First-principles data

Compound, Space group, Functional, Result
CsSbCl6, C2/c, r²SCAN+rVV10, average Bader volume of Cs 36.4 Å3; average Bader volume of Sb 12.2 Å3; average Bader volume of Cl 30.5 Å3
Y6CoCu5, Immm, r2SCAN, average Bader volume of Y 16.6 Å3; average Bader volume of Co 24.7 Å3; average Bader volume of Cu 24.6 Å3
NbNaOCl₄, C2, r²SCAN+rVV10, average Bader volume of Na 10.4 Å3; average Bader volume of Nb 10.2 Å3; average Bader volume of O 14.8 Å3; average Bader volume of Cl 30.7 Å3
C₂₆H₂₄Cl₂CoN₈O₁₀S₂, P-1, r²SCAN+rVV10, average Bader volume of Cl 5.4 Å3
AlMnNb, Imma, r2SCAN, average Bader volume of Nb 17.4 Å3; average Bader volume of Mn 17.8 Å3; average Bader volume of Al 10.8 Å3
MgCaSi₂, Pnma, r2SCAN, average Bader volume of Ca 14.7 Å3; average Bader volume of Mg 6.9 Å3; average Bader volume of Si 31.3 Å3
CoNi5, Cmmm, r2SCAN, average Bader volume of Co 10.2 Å3; average Bader volume of Ni 10.6 Å3
Na3Ca2EuBiSb2, Amm2, r²SCAN+rVV10, average Bader volume of Na 9.9 Å3; average Bader volume of Ca 17.2 Å3; average Bader volume of Eu 25.2 Å3; average Bader volume of Bi 62.2 Å3; average Bader volume of Sb 56.8 Å3
Ni₅SrB₂, Immm, r2SCAN, average Bader volume of Sr 15.7 Å3; average Bader volume of Ni 12.1 Å3; average Bader volume of B 8.9 Å3
Ca₆As₂N, P2₁/c, r²SCAN+rVV10, average Bader volume of Ca 17.5 Å3; average Bader volume of As 46.4 Å3; average Bader volume of N 20.9 Å3
Zn₂Co₃La₈, P2/m, r2SCAN, average Bader volume of La 29.2 Å3; average Bader volume of Co 26.4 Å3; average Bader volume of Zn 34.3 Å3
Ni₃MnZr₂, P6₃/mmc, r2SCAN, average Bader volume of Zr 14.3 Å3; average Bader volume of Mn 13.2 Å3; average Bader volume of Ni 14.9 Å3
Fe₄OF₇, Cm, r²SCAN+U, average Bader volume of Fe 9.3 Å3; average Bader volume of O 14.3 Å3; average Bader volume of F 13.3 Å3
GdCuPb, P63/mmc, r2SCAN, average Bader volume of Gd 19.2 Å3; average Bader volume of Cu 18.4 Å3; average Bader volume of Pb 31.4 Å3
La5Se5S2, C2/m, r²SCAN+rVV10, average Bader volume of La 22.2 Å3; average Bader volume of Se 34.5 Å3; average Bader volume of S 31.7 Å3
Y₅Ge₃C, P6₃/mcm, r2SCAN, average Bader volume of Y 16.3 Å3; average Bader volume of Ge 34.3 Å3; average Bader volume of C 18.5 Å3
CrY₆Ge₂S₁₄, P1, r2SCAN, average Bader volume of Y 14.6 Å3; average Bader volume of Cr 10.8 Å3; average Bader volume of Ge 11.8 Å3; average Bader volume of S 26.0 Å3
OsLaGeSi, P2₁/m, r2SCAN, average Bader volume of La 21.6 Å3; average Bader volume of Os 23.0 Å3; average Bader volume of Ge 23.3 Å3; average Bader volume of Si 11.7 Å3
PtNiCoTa, Pmmm, r2SCAN, average Bader volume of Ta 12.3 Å3; average Bader volume of Co 11.3 Å3; average Bader volume of Ni 11.3 Å3; average Bader volume of Pt 17.9 Å3
RhLaAs, P-6m2, r2SCAN, average Bader volume of La 21.4 Å3; average Bader volume of Rh 22.2 Å3; average Bader volume of As 22.6 Å3
Al₂AuCsBr₈, R-3, r²SCAN+rVV10, average Bader volume of Cs 38.3 Å3; average Bader volume of Au 23.4 Å3; average Bader volume of Al 5.4 Å3; average Bader volume of Br 37.7 Å3
AcSBr, P2₁/c, r²SCAN+rVV10, average Bader volume of Ac 25.2 Å3; average Bader volume of S 31.7 Å3; average Bader volume of Br 39.7 Å3
AuY₆Sb₂, P-62m, r²SCAN+rVV10, average Bader volume of Y 20.3 Å3; average Bader volume of Au 41.5 Å3; average Bader volume of Sb 43.2 Å3
Mo₆V₅Zr, Immm, r2SCAN, average Bader volume of Zr 13.4 Å3; average Bader volume of V 11.1 Å3; average Bader volume of Mo 18.4 Å3